Formula & Space group & Case & Functional & Remark & Result \\
\hline
amorphous Ga-Zn-O with Ga:Zn = 1:5 & - & H atom (of a hydroxyl; nearest O at 0.969 and 2.57 Å; its O has Zn at 2.01 Å (which has 4 O), Zn at 2.09 Å (4 O), Zn at 2.18 Å (4 O)) at interstitial H (charge +1; as a hydroxyl; nearest metals Zn at 2.6 Å, Zn at 2.7 Å, Zn at 2.8 Å, Zn at 3.0 Å and Zn at 3.0 Å) & HSE06 on r2SCAN geometries & such values missed their lab check, which had only other elements; a learned potential made the glass; includes a lasting rearrangement of the glass & electric quadrupole coupling constant C_Q of the ²H nucleus 0.293 MHz; quadrupole asymmetry parameter η 0.02 \\
non-crystalline In–Ga–Zn oxide with [In]:[Ga]:[Zn] = 2:1:3 & - & Zn atom (bonded to 4 O; 3.39 Å from the defect) at interstitial H (charge -1; as H on metal; nearest metals Ga at 1.6 Å, Ga at 2.0 Å, Zn at 2.6 Å, Zn at 3.1 Å and In at 3.3 Å) & r²SCAN & such values missed their lab check; a learned potential made the glass; usually not the lowest form at this charge & ⁶⁷Zn NMR quadrupolar coupling parameter C_Q 16.0 MHz; quadrupole asymmetry parameter η 0.20 \\
non-crystalline In–Ga–Zn oxide with [In]:[Ga]:[Zn] = 2:3:1 & - & metal with a share of the trapped electrons at an O vacancy holding one H (charge -1; with two electrons trapped on metals) & LAK on r2SCAN geometries & such values missed their lab check, which had only other elements; a learned potential made the glass; most sites may ionize in a larger cell; some sites include a lasting rearrangement of the glass; most sites are probably less stable than at charge +1 & average absolute ¹¹⁵In quadrupole coupling constant C_Q over 5 sites occupied by In 215 MHz; smallest absolute ¹¹⁵In quadrupole coupling constant C_Q among 5 sites where the atom is In 91 MHz; maximum magnitude of the ¹¹⁵In quadrupolar coupling constant C_Q over 5 In sites 346 MHz; 1σ variation over 5 In sites in the unsigned ¹¹⁵In NMR quadrupolar coupling C_Q 93 MHz \\
reaction SiI* → I* + Si* on Ru/Si-terminated CsCl-type RuSi(110) & - & - & rev-vdW-DF2 & not checked against measurements & ΔE of reaction with adsorbates at infinite separation -0.08 eV \\
rock-salt MgO with 4 Ca for Mg in 16 formula units & - & one quasi-random cell, stress-free & r2SCAN+rVV10 & not checked against measurements & energy relative to 0.75 rock-salt MgO + 0.25 rock-salt CaO 182.9 meV per formula unit \\
amorphous Ga-Zn oxide (Ga:Zn = 5:1) & - & Zn atom (bonded to 4 O; to 5 O without the defect; 2.69 Å from the defect) at an O vacancy (charge +2; the missing O was bonded to 2 Ga and 2 Zn; nearest metals Ga at 2.2 Å, Ga at 2.4 Å, Zn at 2.5 Å, Zn at 2.7 Å and Ga at 3.0 Å) & r²SCAN & such values missed their lab check; a learned potential made the glass; includes a lasting rearrangement of the glass & ⁶⁷Zn NMR quadrupolar coupling parameter C_Q 40.6 MHz; quadrupole asymmetry parameter η 0.24 \\
4H-SiC & P63mc & interstitial W, net spin 1 μB at charge +1 and 0 μB at charge 0 & HSE06 & such energies were too low in their lab check & vertical photoluminescence energy for electron capture at charge +1 0.77 eV; E$_{abs}$ for electron photoemission to the conduction band from q = 0 (vertical) 1.61 eV; E$_{em}$ for hole capture at q = 0 (vertical, if radiative) 1.53 eV; vertical absorption energy for exciting a valence band electron to the defect at charge +1 2.37 eV \\
bare copper(111) & - & reaction Hf(NO3)4 → HfN4O12* (with its ring open) at a full inhibitor layer of butanethiol (bound by BuSH → C4H9S* + ½ H2; 6.1 per nm²), less one molecule per cell,, cell footprint 1.48 nm², gas pressure set to 10 Pa & transition-state theory on optB88-vdW//r2SCAN+rVV10 & not checked against measurements; from a constrained structure, not a true saddle; the inhibitors move aside, over an unknown barrier; the top may be a constrained point on the way into the layer; with estimated vibrations & log10 of the reverse rate constant in s⁻¹ at 250 °C -5.0; log10 of the probability of reaction per gas-surface collision at 250 °C -15.2 \\
monoclinic Ga$_{2}$O$_{3}$ & - & point defect Cl$_\text{O}$, charge +1, on the O site with 3 Ga at 1.84 to 1.94 Å, atom: Ga with 3 O at 1.80 to 1.81 Å and 1 Cl at 2.27 Å, 2.3 Å from the defect & HSE06 ΔSCF on r2SCAN geometries & such values missed their lab check, which had only other elements & Ga 2p BE shift referenced to the same crystallographic site in the pristine host 0.97 eV; Ga 2p XPS chemical shift vs. the mean of all gallium sites in the defect-free crystal 1.02 eV \\
LiPtGa2 & Fm-3m & r2SCAN structure & LAK & - & ballistic-limit conductance per cross-sectional area, current crossing the (001) plane 0.734 ×10¹⁵ S/m²; ballistic-limit conductance per cross-sectional area, current crossing the (110) plane 0.717 ×10¹⁵ S/m²; ballistic-limit conductance per cross-sectional area, current crossing the (111) plane 0.754 ×10¹⁵ S/m² \\
GeSi$_{3}$ & P-4m2, #115 & point defect Cd$_\text{Ge}$, chemically ordered alloy & HSE06 & a charge may not be stable; a further charge may be stable; this method missed its lab check & lower limit of the stable charge states -2 e \\
gaseous Ta(NtBu) & - & name: (tert-butylimido)tantalum & B2GP-PLYP-D3(BJ)//ωB97X-D3(BJ) & not checked against measurements; a ground state's spin is unsure & AIE 6.77 eV \\
β-Si$_{3}$N$_{4}$ & - & point defect Mg$_\text{Si}$, net spin moment: 2 μB for charge 0, 1 μB for charge -1 & HISS & such values missed their lab check & effective mode energy in charge state 0, one-dimensional 0/-1 configuration coordinate 67 meV; energy released on relaxing charge state -1 from the equilibrium geometry of charge state 0 to its own 1.01 eV; Huang–Rhys factor on the q = -1 potential energy surface, starting from the q = 0 structure 12; effective mode energy in charge state -1, one-dimensional 0/-1 configuration coordinate 75 meV; PL band width W(0 K) for electron capture by the 0 state 0.69 eV \\
Pca2₁ ZrO$_{2}$ with 3.12% Mg on cation sites, compensated by vacancies on 1.56% of O sites & - & cell and ions relaxed to zero stress, single Zr$_{31}$MgO$_{63}$ SQS cell, single-domain state, 1 along the long axis, 3 along P measured from the fluorite phase & HSE06 & not checked against measurements & piezoelectric charge constant d33 -1.3 pm/V; piezoelectric charge constant d31 -4.3 pm/V; piezoelectric charge constant d32 -2.7 pm/V; piezoelectric charge constant d15 -4.3 pm/V; piezoelectric charge constant d24 7.5 pm/V; d33,f (clamped film, along c) -3.21 pm/V \\
gaseous MoCpH(CO)3 & - & name: tricarbonyl(cyclopentadienyl)hydridomolybdenum & binary-encounter-Bethe (BEB) theory on Hartree-Fock orbitals with an ωB97M-V threshold & not checked against measurements; Hartree-Fock's electronic state may differ from DFT's & ionization rate constant K$_{iz}$ for Maxwellian electrons at T$_{e}$ = 2 eV 8.5e-16 m³/s; ionization rate constant K$_{iz}$ for Maxwellian electrons at T$_{e}$ = 3 eV 5.4e-15 m³/s; ionization rate constant K$_{iz}$ for Maxwellian electrons at T$_{e}$ = 5 eV 3e-14 m³/s; ionization rate constant K$_{iz}$ for Maxwellian electrons at T$_{e}$ = 10 eV 1.5e-13 m³/s \\
amorphous In-Ga-Zn oxide (In:Ga:Zn = 2:2:1) & - & In atom (bonded to 6 O at 2.00 to 2.44 Å), defect-free, quenched sample 1 & HSE06 on r2SCAN geometries & such values missed their lab check, which had only other elements; a learned potential made the glass & indium-115 quadrupolar coupling C_Q 231 MHz \\